amorphous La2Si2O7, one H2O molecule, at one cell's bottleneck, in a ring of 3 La, 1 Si and 4 O atoms, centred 1.66 Å from the nearest atom of the undisturbed glass, closest contact H to O 1.40 Å
functional: transition-state theory on r2SCAN+rVV10
remark: not checked against measurements; a learned potential made the glass; bonds of the glass change; may hold only below about 10^-4 Pa; for the intact gas, which may also react with the glass; uncertain by an order of magnitude or more; a real film may be far more permeable
log10 of that cell's dilute-gas permeability in mol/(m s Pa) at 25 °C: -29.5

reaction HfCp(NH)Cl3* → Hf(HCl)CpNCl2* on Hf/N-terminated HfN(100)
functional: harmonic transition-state theory on RPBE//rev-vdW-DF2
remark: an adsorbate's ring lies on the surface, and has nearly left its metal; probably too high; no saddle, and the path may rise further
log10(k_rev/s⁻¹) at 300 °C: 13.1

α-cristobalite SiO2(101) with 2.4 OSiMe3 and 2.4 OH per nm², band of the antisymmetric Si-O stretch of O bonded to two Si (one mode per cell) at the reacting site after the step O-H* + SiMe3(NMe2) → O-SiMe3* + HNMe2, 1.6 nm² cell
functional: PBEsol
remark: such values missed their lab check in r2SCAN+rVV10; one of several forms of this termination; the product may have lower forms
harmonic wavenumber: 1050 cm^-1

wurtzite GaN alloyed with Ca and Ti at 8.33% and 8.33% of the cation sites, respectively, (0001) layer under equibiaxial strain of +2%, one Ga40Ca4Ti4N48 special quasi-random cell, domain-wall-free polarity inversion through the h-BN-like layered structure
functional: HSE06 on r2SCAN+rVV10 geometries
remark: not checked against measurements
energy barrier to polarisation reversal, ΔE_b: 371.5 meV per formula unit

interstitial hydrogen in amorphous indium zinc oxide (In:Zn = 1:2), simulation cell of 156 atoms, sample ID 3
functional: HSE06 + transition-state theory with r2SCAN prefactors
remark: a learned potential made the glass; the activation energy is too high, to judge by measurements
activation energy E_a for diffusion of the defect with charge +1 between 100 and 400 °C: 1.14 eV
base-10 logarithm of the diffusivity prefactor D_0 in cm²/s in the +1 charge state, 100–400 °C: -1.4

otherwise adsorbate-free InP(110) surface, reaction CH3* + H* → CH4(g) (recombinative desorption) at two bonded surface atoms (In-CH3 and P-H), surface supercell of 1.47 nm²
functional: transition-state theory on r2SCAN+rVV10
remark: this method missed its lab check on barriers; a higher saddle may lie on the way
base-10 logarithm of the barrier-crossing rate constant in s⁻¹ at 400 °C: 0.4
base-10 logarithm of the barrier-crossing rate constant in s⁻¹ at 550 °C: 2.7
base-10 logarithm of the barrier-crossing rate constant in s⁻¹ at 700 °C: 4.3

otherwise clean GaSb(110), reaction PH3(g) + CH3* → PH2* + CH4(g) (exchange with a surface group; the molecule's H atom bonds to the surface group's C atom, and the rest of the molecule stays on the surface) at a surface Ga atom, a neighbouring Sb bears H, 1.58 nm² cell
functional: r2SCAN+rVV10
zero-point energy correction to the activation energy from the adsorbed state: -0.09 eV
ZPE contribution to the saddle-point energy relative to the separated reactants: -0.01 eV
zero-point correction to E_ads before reaction: 0.07 eV
zero-point correction to ΔE_rxn, from the separated reactants to the separated products: 0.06 eV

RuAl (ruthenium aluminide) [Pm-3m, #221], Ca on the Al site, chemical-potential range limited by precipitation of the pure elements or by vacancies forming spontaneously, without other compounds as competing phases
functional: r2SCAN
remark: not checked against measurements
dissolution energy of Ca from bulk Ca (Ru-rich): 2.37 eV
dissolution energy of Ca from bulk Ca (Al-rich): 3.79 eV

reaction TiCpCl3* + H* → TiCpCl2* + HCl* on Al-terminated γ-TiAl(110) precovered with 6.6 H per nm², A = 1.37 nm²
functional: harmonic transition-state theory on optB88-vdW//rev-vdW-DF2
remark: the same calculation in rev-vdW-DF2 missed its lab check on clean surfaces' barriers; the layer rearranges into a lower form than its reference; the layer has a lower arrangement that the search missed; the path's real top is probably higher; only an estimate, as no saddle converged; may be too fast, as any rise to the separated fragments isn't counted
log10(k_f/s⁻¹) at 200 °C, per site at unit coverages: -2.1
log10(k_f/s⁻¹) at 300 °C, per site at unit coverages: 0.9
log10(k_f/s⁻¹) at 400 °C, per site at unit coverages: 3.0

zincblende gallium(III) phosphide [F-43m, #216], P vacancy defect, total magnetic moment 1 μB for q = 0 and 0 μB for q = -1
functional: HISS
remark: one charge is never the lowest (negative U); one vibration describes it poorly; such barriers missed their lab check, and real ones can be far lower
height of the crossing point above the initial-state minimum in the configuration coordinate diagram, electron capture at q = 0: 0.18 eV
Marcus barrier for electron capture in charge state 0: 0.05 eV

Ta(CH3)F4 + Al(CH3)3 → Ta(CH3)2F3 + Al(CH3)2F (gas-phase ligand exchange)
functional: ωB97X-D3(BJ)
entropy of reaction at 298 K and 1 bar: 5.9 J/(mol K)
reaction zero-point energy change ΔE_ZPE: 1.3 kJ mol⁻¹

amorphous ternary oxide containing indium and gallium in a mole ratio of 1 to 5, O atom (bonded to 3 Ga; 3.04 Å from the defect) at an O vacancy (charge +2; the missing O was bonded to 3 Ga; nearest metals Ga at 1.9 Å, Ga at 1.9 Å, Ga at 2.0 Å, Ga at 3.5 Å and Ga at 3.6 Å)
functional: HSE06 on r2SCAN geometries
remark: such values missed their lab check; a learned potential made the glass
¹⁷O C_Q: 4.53 MHz

θ-aluminum oxide, Mg on the Al site next to F on the O site, charge -1, spin 1/2, on the O site with 3 Al at a mean 1.83 Å and the Al site with 6 O at a mean 1.93 Å, about C1 symmetry, nucleus: Al with 4 O at 1.74 to 1.84 Å, 2.63 Å from the atom with the most spin
functional: PBEsol on HSE06 geometries
remark: this charge is never the stable one
aluminum-27 nuclear quadrupole coupling eQV_zz/h: -7.69 MHz
net spin within the atom's Voronoi cell: 0.141 electrons

the gas-phase abstraction IrCl(CO)3 + SiH3 → Ir(CO)3 + SiH3Cl
functional: transition-state theory with Eckart tunneling on CCSD(T)//ωB97X-D3(BJ)
remark: not checked against measurements; in ωB97M-V at 300 °C it's limited by collisions, so only an upper bound; overstated, as the saddle lies below the reactants; strong spin-orbit coupling is left out; its basis overbinds saddles with such heavy atoms, so the barrier is probably too low
log10(k_∞/cm³ molecule⁻¹ s⁻¹) at 100 °C: -9.4
log10(k_∞/cm³ molecule⁻¹ s⁻¹) at 200 °C: -9.7
log10(k_∞/cm³ molecule⁻¹ s⁻¹) at 300 °C: -10.2
log10(k_∞/cm³ molecule⁻¹ s⁻¹) at 400 °C: -10.8

bare Al(111), ordered monolayer of the carboxylic acid C11H5F17O2 (R-COOH → RCOO* + ½ H2, R = 1H,1H,2H,2H-perfluorodecyl), 2.9 molecules per nm², 1 per cell
functional: r2SCAN+rVV10 on rev-vdW-DF2 geometries
remark: not checked against measurements
substrate work function before coating: 4.13 eV

CoO (100) surface, no adsorbates, reaction Co* + Hacnac(g) → Co(acnac)* + H* (on O) (acnac = 4-iminopent-2-en-2-olate) at a top Co atom (originally bonded to 5 O), cell area 1.42 nm²
functional: RPBE//r2SCAN+rVV10
remark: not checked against measurements; another spin state is close in energy
ΔE_rxn for the ligand-uptake step: 0.18 eV

(Ge)(O)(Si)Si dangling-bond center, with the DB on the central Si, near the SiO2/Si0.5Ge0.5(001) interface (Si0.5Ge0.5 coherently strained to Si), 0.7 Å into the Si0.5Ge0.5 from interface 2, total charge 0, reaction: Si-H + H′2 → Si-H′ + HH′
functional: r2SCAN + transition-state theory with a kT/h prefactor
remark: one path at one site in one model; the products have a lower arrangement; the same calculation in HSE06 missed its lab check
log10 of the ZPE-corrected reverse rate constant in s⁻¹ at 125 °C: -4.0
log10 of the ZPE-corrected reverse rate constant in s⁻¹ at 400 °C: 3.1

prereaction complex for the ligand exchange Sn(CH3)3Cl(g) + Al(CH3)3(g) → Sn(CH3)4(g) + Al(CH3)2Cl(g), spin singlet
functional: r2SCAN-D4//ωB97X-D3(BJ)
remark: not checked against measurements
298 K enthalpy referenced to the isolated reactants: -48.8 kJ mol⁻¹

bare Ir(111) facet, reaction NH2* → NH* + H* (ligand's decomposition on a metal; following NH3 → NH2* + H), surface supercell of 1.02 nm²
functional: transition-state theory on rev-vdW-DF2//r2SCAN+rVV10
remark: not checked against measurements
base-10 logarithm of the barrier-crossing rate constant in s⁻¹ at 100 °C: 0.6
base-10 logarithm of the barrier-crossing rate constant in s⁻¹ at 200 °C: 3.3
base-10 logarithm of the barrier-crossing rate constant in s⁻¹ at 300 °C: 5.0
base-10 logarithm of the barrier-crossing rate constant in s⁻¹ at 400 °C: 6.3

InGaZnO4 (IGZO) [P2/m, #10], Ga vacancy defect next to a Zn-on-Ga antisite, cation-ordered structure, total magnetic moment 4 μB for q = +2 and 3 μB for q = +1
functional: r2SCAN
remark: the same atoms are lower as another defect; one charge would lose its carrier to a band; depends on the cell's size; such barriers missed their lab check, and real ones can be far lower
height of the crossing point above the initial-state minimum in the configuration coordinate diagram, hole capture at q = +1: 0.30 eV

amorphous In-Ga-Zn-O (In:Ga:Zn = 2:1:3), O atom (bonded to 1 Ga and 2 Zn; 3.67 Å from the defect) at an O vacancy (charge +2; the missing O was bonded to 2 In and 2 Zn; nearest metals Zn at 2.1 Å, In at 2.3 Å, In at 2.3 Å, Zn at 2.4 Å and Zn at 3.5 Å)
functional: HSE06 on r2SCAN geometries
remark: such values missed their lab check; a learned potential made the glass
¹⁷O C_Q: 3.32 MHz

amorphous In-Ga-Zn-O (In:Ga:Zn = 2:3:1), O atom (of a hydroxyl; neighbours In at 2.20 Å (which has 6 O), In at 2.24 Å (5 O), In at 2.26 Å (5 O); H at 0.980 Å; 0.98 Å from the defect) at interstitial H (charge +1; as a hydroxyl; nearest metals Zn at 2.5 Å, Ga at 2.6 Å, In at 2.6 Å, In at 2.7 Å and In at 2.7 Å), 1 eV broadening, energies calibrated against the measured ZnO peak
functional: r2SCAN with a full core hole
remark: not checked against measurements; a learned potential made the glass
O K-edge XANES peak height (absolute cross section, peak 1 of 2): 1.04 Mb
O K-edge XANES peak height (absolute cross section, 2nd of 2 peaks): 1.38 Mb

rhombohedral LaAlO3 [R-3c], Re on Al's site
functional: r2SCAN
minimum Re–O interatomic distance in charge state +1: 1.99 angstrom
displacement of Re from the lattice site in charge state +1: 0.00 angstrom
minimum Re–O interatomic distance in charge state 0: 2.03 angstrom
displacement of Re from the lattice site in charge state 0: 0.00 angstrom
minimum Re–O interatomic distance in charge state -1: 2.05 angstrom
displacement of Re from the lattice site in charge state -1: 0.00 angstrom

HfZrO4 (HZO) [Pc, #7], Sr on the Hf site next to N on the O site, polar orthorhombic phase, Hf and Zr in alternate (001) planes, charge 0, spin 1/2, on the O site with 2 Hf and 1 Zr at a mean 2.11 Å, about C1 symmetry, nucleus: Sr with 7 O at 2.34 to 2.93 Å and 1 N at 2.70 Å, part of the defect, 2.7 Å from the atom with the most spin
functional: DD-PBE0 on HSE06 geometries
remark: the isotropic part lacks core polarization
isotropic ⁸⁷Sr hyperfine coupling constant: 0.64 MHz
axial part (A∥ − A_iso)/2 of the ⁸⁷Sr hyperfine interaction: -0.32 MHz

vacancy on the Si site with added H near the Si3N4/Si(001) interface, z = 1.2 Å into Si, with z = 0 at interface 1
functional: HSE06
remark: one site in one model; one charge is only metastable; this method missed its lab check
E(-2/-3) − E_V, with E_V of Si: 2.56 eV

HfO2 [Pca21], Al on Hf's site next to Y on Hf's site, charge -1, spin 1/2, about C1 symmetry, nucleus: O with 1 Al at 1.90 Å, 1 Hf at 2.29 Å and 1 Y at 2.56 Å, with the most spin
functional: DD-PBE0 on HSE06 geometries
remark: this charge is never the stable one; the electron may be partly the host's own
isotropic ¹⁷O hyperfine constant A_iso: -47.8 MHz
¹⁷O anisotropic hfi parameter (A∥ − a)/2: -106 MHz
oxygen-17 quadrupole coupling constant (QCC): -11.2 MHz
net spin within the atom's Voronoi cell: 0.690 electrons

rearranged bare β-Si3N4(0001) after 3-for-1 replacement of nitrogen by bromine (4.0 N replaced per nm²), reaction N(surface) + 3 HBr(g) → 3 Br(surface) + NH3(g), cell area 1.50 nm²
functional: RPBE//r2SCAN+rVV10
remark: not checked against measurements; a rebuilt layer, which a real surface needn't reach; its edge-sharing tetrahedra may be unusually reactive
cumulative average reaction energy up to this coverage, starting from zero: -1.84 eV
interval-averaged reaction energy (coverage from 2.7/nm² to the current coverage): 1.57 eV

amorphous In-Ga-Zn-O (In:Ga:Zn = 1:1:2), O atom (neighbours Zn at 1.98 Å (which has 4 O), Zn at 2.00 Å (4 O), In at 2.15 Å (5 O), In at 2.25 Å (6 O); 2.56 Å from the defect) at an O vacancy (charge 0; the missing O was bonded to 1 In and 2 Zn; nearest metals Zn at 1.6 Å, Zn at 1.6 Å, In at 2.1 Å, Zn at 2.8 Å and In at 3.0 Å)
functional: r2SCAN with half a core hole
remark: such values missed their lab check; a learned potential made the glass
shift in the O K-edge absorption threshold with respect to the same atom without the defect: -0.88 eV
change in oxygen K-edge X-ray absorption centroid energy from that of the same atom without the defect: -0.27 eV

magnesium zinc selenide MgZnSe2 [P-4m2, #115], Au on the Mg site, alloy with ordered site occupancies
functional: r2SCAN+rVV10 with HSE06 band edges + a polaron self-interaction correction
remark: this method missed its lab check on levels
ZPL position for electron capture by a center of charge 0: 1.50 eV
relaxation energy E_rel (electron capture, initial charge 0): 0.25 eV
mean phonon energy ħω for electron capture at q = 0: 28 meV
Huang–Rhys factor (lower bound) for electron capture in the 0 charge state: 8.9
classical electron capture barrier ΔE_b (initial charge 0): 1.60 eV
full width at half maximum of the emission band at room temperature for electron capture at charge 0: 0.28 eV

thermal ABC-type ALD of Mo3Si (A = MoOCl4, B = Si2Cl6, C = H2) on Si-terminated Mo3Si(110), doses: 10 Pa for 2 s then 100 Pa for 10 s then 100 Pa for 10 s, with 5 s purges
functional: a mean-field microkinetic model on rev-vdW-DF2 (worse than guessing on published processes)
remark: this model missed its lab check; some by-products' volatility is assumed; saturation is unsure, as dense layers rebuild the surface; by-products leave only because the model's crowding weakens their binding; self-limited growth, off the film's composition; the amount may depend on the film's assumed reach
net Mo GPC at 300 °C: 0.17 atoms/nm²
net Si GPC at 300 °C: 0.34 atoms/nm²

gaseous Mo(PMe3), name: (trimethylphosphine)molybdenum
functional: ωB97M-V//ωB97X-D3(BJ)
remark: a ground state's spin is unsure
anion relaxation energy, E(relaxed) − E(at neutral geometry), for an anion in loosely bound fragments: -0.25 eV

the reaction Ni(PF3)4* → Ni(PF3)3* + PF3* on Al/Ni-terminated NiAl(110) precovered with 21.9 Ni per nm², 1.64 nm² cell
functional: harmonic transition-state theory on optB88-vdW//rev-vdW-DF2
remark: the same calculation in rev-vdW-DF2 missed its lab check on clean surfaces' barriers; the program warned about an electronic state; only an estimate, as no saddle converged; may be too fast, as any rise to the separated fragments isn't counted; further bonds break past the saddle
log10 k_f(200 °C) in s⁻¹: 7.4
log10 k_f(300 °C) in s⁻¹: 8.0
log10 k_f(400 °C) in s⁻¹: 8.4
log10 of the reaction probability per incident gas molecule at 300 °C: -2.8